First-principles data

| Compound | System | Functional | Remark | Result |
|---|---|---|---|---|
| polar orthorhombic (Pca21) HfO2 with Lu on 12.5% of the cation sites and compensating vacancies on 3.12% of the O sites | stress-free, single Hf28Lu4O62 special quasirandom structure, lowest-barrier path found without constraints for polarization reversal in 32 formula units | r2SCAN+rVV10 | - | cell volume per cation at the saddle point 33.54 Å³; calculated bandgap energy (at the transition state) 4.5 eV |
| P42/nmc tetragonal HfO2, Ni on 3.12% of cation sites, compensating O vacancies on 1.56% of O sites | fully relaxed Hf31NiO63 supercell, one special quasi-random structure | r2SCAN+rVV10 | the tetragonal cell is distorted, and is tetragonal only on average; the atoms moved further after the cell was relaxed, which leaves some stress | V/N_cation 32.93 Å³; total magnetic moment of the cell (spin only, ferromagnetic initialization) 2 μB |
| Al0.67Sc0.33N with dual cation substitution by Ca (4.17%) and Si (4.17%) in the layered-hexagonal (h-BN-type) phase, layers held planar | fully relaxed Al28Sc16Si2Ca2N48 supercell, one special quasi-random structure | r2SCAN+rVV10 | - | V/N_cation 22.22 Å³; ratio of the c to the a lattice parameter 1.236 |
| Hf0.5Zr0.5O2:Si (6.25 cat%) in the monoclinic P21/c phase | in-plane cell vectors of the polar phase's (001) plane scaled by +2% biaxial strain, own orientation of lowest energy, one special quasi-random Hf15Zr15Si2O64 cell | r2SCAN+rVV10 | - | V/N_cation 34.81 Å³; average in-plane normal stress, (σ1 + σ2)/2, tension positive 2.4 GPa |
| polar orthorhombic (Pca21) Hf0.75Zr0.25O2 with La on 6.25% of the cation sites and compensating vacancies on 1.56% of the O sites | fully relaxed Hf23Zr7La2O63 supercell, one special quasi-random structure | r2SCAN+rVV10 | - | V/N_cation 33.96 Å³; average polar distortion amplitude per anion, measured from the fluorite positions 0.278 Å |
| Ga0.75Sc0.25N (wurtzite), Lu content 2.08% of cation sites | fully relaxed Ga35Sc12LuN48 supercell, one special quasi-random structure | r2SCAN+rVV10 | - | V/N_cation 24.18 Å³; ratio of the c to the a lattice parameter 1.586; u_avg (wurtzite internal parameter) 0.3841 |
| polar orthorhombic (space group No. 29) HfO2 co-substituted with Y (6.25% of cation sites) and Si (3.12% of cation sites) plus compensating O-site vacancies (1.56% of O sites) | zero stress, one Hf29Y2SiO63 SQS supercell, coherent switching path through the t-phase | r2SCAN+rVV10 | - | cell volume per cation at the saddle point 33.47 Å³; calculated bandgap energy (at the transition state) 4.3 eV |
| polar orthorhombic (Pca21) Hf0.5Zr0.5O2 with Gd on 6.25% of the cation sites and compensating vacancies on 1.56% of the O sites | in-plane cell vectors of the polar phase's (111) plane scaled by +3% biaxial strain, own orientation of lowest energy, one special quasi-random Hf15Zr15Gd2O63 cell | r2SCAN+rVV10 | - | V/N_cation 35.04 Å³; average in-plane normal stress, (σ1 + σ2)/2, tension positive 8.1 GPa |
| polar orthorhombic HfO2 (space group 29) with a cation-site Ce fraction of 6.25% | (111)-oriented film at +2% biaxial strain, single Hf30Ce2O64 special quasirandom structure, lowest unconstrained polarization-switching path found for 32 formula units | r2SCAN+rVV10 | the saddle is unconfirmed | cell volume per cation at the saddle point 34.01 Å³; calculated bandgap energy (at the transition state) 2.4 eV |
| wurtzite-structure AlN | (0001)-oriented film, +1% biaxial strain | r2SCAN+rVV10 | - | V/N_cation 21.04 Å³; ratio of the c to the a lattice parameter 1.577; u_avg (wurtzite internal parameter) 0.3844; average in-plane normal stress, (σ1 + σ2)/2, tension positive 4.7 GPa |
| polar orthorhombic (Pca21) ZrO2 with Mg on 3.12% of the cation sites and compensating vacancies on 1.56% of the O sites | (111) film, +2% biaxial strain, one Zr31MgO63 SQS | r2SCAN+rVV10 | - | V/N_cation 34.66 Å³; average polar distortion amplitude per anion, measured from the fluorite positions 0.246 Å; average in-plane normal stress, (σ1 + σ2)/2, tension positive 6.2 GPa |
| P42/nmc tetragonal ZrO2, Al on 6.25% of cation sites, compensating O vacancies on 1.56% of O sites | fully relaxed Zr30Al2O63 supercell, one special quasi-random structure | r2SCAN+rVV10 | - | V/N_cation 33.29 Å³ |